DFT results

- Hf_1 on Al(100): RPBE (remark: the same calculation in r2SCAN+rVV10 missed its lab check on metal adatoms) adsorption energy relative to the free atom (negative = bound) -4.331 eV
- isolated Rh adatom on H-terminated Si(100)-(2×1) (one H per dimer atom): r2SCAN+rVV10 (remark: this method missed its lab check on metal adatoms; the adatom is metastable, as it's lower once it enters or rearranges the surface; it lies within the top layers, so is no ordinary adatom) adsorption energy relative to the free atom (negative = bound) -4.619 eV